{"formula": "SrPdTeO6", "sg": "P312, #149", "xc": "HSE06", "HSE06 BTE lattice thermal conductivity κL in the best-conducting direction at 300 K [W/mK]": 14.45}